Crystal, Symmetry, Theory, Remark, Result
Bi2BaS6, "P-31m, #162", TASK, -, hole conductivity effective mass (directional harmonic mean) 1.988 m₀
TaZrLaO6, "P-31c, #163", r2SCAN, doubtful, hole conductivity effective mass (directional harmonic mean) 1.943 m₀
PdLiKF6, "P312, #149", PBEsol, doubtful, hole conductivity effective mass (directional harmonic mean) 6.631 m₀
Ca4Mg2BiAsSb2, Pm, PBEsol, -, hole conductivity effective mass (directional harmonic mean) 0.234 m₀; Hill-averaged shear modulus G_H 23.94 GPa; Hill-averaged Young's modulus 59.74 GPa; ν_H 0.247; polycrystalline longitudinal sound velocity 4.044 km s⁻¹
aluminium vanadate, "Cmcm, #63", r2SCAN, -, hole conductivity effective mass (directional harmonic mean) 1.935 m₀; ω_max(Γ) of the simulation cell 998.1 cm^-1
Al2Au2Se3S, "P1, #1", PBEsol, -, hole conductivity effective mass (directional harmonic mean) 0.364 m₀; Hill-averaged shear modulus G_H 27.15 GPa; Hill-averaged Young's modulus 71.97 GPa; ω_max(Γ) of the simulation cell 409.9 cm^-1; mixing enthalpy with respect to P2/c AuAlS2 and P2/c AuAlSe2 6.685 meV atom⁻¹; ν_H 0.326
ZrCdRbCsO4, "I-4, #82", optB88-vdW, doubtful, hole conductivity effective mass (directional harmonic mean) 2.896 m₀
AuNa2H5, "I4mm, #107", r2SCAN, -, hole conductivity effective mass (directional harmonic mean) 0.636 m₀
NaBaAgSnTeS3, P1, TASK, -, hole conductivity effective mass (directional harmonic mean) 1.075 m₀
PtSnS3Se, "Cm, #8", rVV10, -, hole conductivity effective mass (directional harmonic mean) 0.442 m₀; Hill-averaged shear modulus G_H 22.64 GPa; Hill-averaged Young's modulus 57.07 GPa; ν_H 0.261
Au2AgNaSe2, "C2/m, #12", HLE16, -, hole conductivity effective mass (directional harmonic mean) 0.959 m₀
BiSrKBr6, "P312, #149", PBEsol, doubtful, hole conductivity effective mass (directional harmonic mean) 3.818 m₀